Simulation summary

compound  space group  theory  remark  formation enthalpy [eV per atom]
Tl2CsI3  P-3m1  PET-OMAD-S (machine-learned potential)  -  -1.0
Zr3Ga  Pmmn  r2SCAN  -  -0.3
ThLiNTe  R-3m  optB88-vdW  -  -1.6
Sn2La4Ca2AsN  I4/mmm  optB86b-vdW  doubtful: it includes the strain energy of another functional's geometry  -0.9
AlInTe2  I4/mcm  r2SCAN  doubtful: it includes the strain energy of another functional's geometry  -0.4
Ga5N4  R-3m  r²SCAN+D3(BJ)  -  -0.1
RbH2I  Pmmn  PBEsol  -  -0.8
Ra2SeF2  I4/mmm  r²SCAN+SOC  -  -3.3
NbZrHfN3  P-6m2  r2SCAN  -  -1.7
In2AsSb  R3m  LDA  doubtful: it includes the strain energy of another functional's geometry  -0.1
Al3Ir  P2/c  PET-OMat-S (machine-learned potential)  -  -0.5
Ti4Pt4SiGe3  P-43m  mBEEF  -  -1.0
ScHgOSe  C2/m  PBEsol  -  -1.9
Ag4HfMg  Cmmm  r2SCAN  -  -0.1
GaAlZn4La6  I4/mmm  optB86b-vdW  doubtful: it includes the strain energy of another functional's geometry  -0.4
Ni6Pt2PdMn3  C2/m  AM05  doubtful: it includes the strain energy of another functional's geometry  -0.1
Ga2AlSb2As  Imm2  LDA  doubtful: it includes the strain energy of another functional's geometry  -0.2
CdPt5  P4/mmm  LDA  doubtful: it includes the strain energy of another functional's geometry  -0.1
Nb2TaSb3  I41md  r2SCAN  -  -0.1
Ga3In2P2Sb3  R3m  WC  doubtful: it includes the strain energy of another functional's geometry  -0.1
NaPN2  Fd-3m  PET-OMat-S (machine-learned potential)  -  -0.5
Li3TaSSe3  R3m  PET-MAD-S 1.6+D3(BJ) (machine-learned potential)  -  -1.2
InAg2Zr  P4mm  LDA  -  -0.2
Al3CuRhPt  Pmm2  PET-OMAD-S (machine-learned potential)  -  -0.4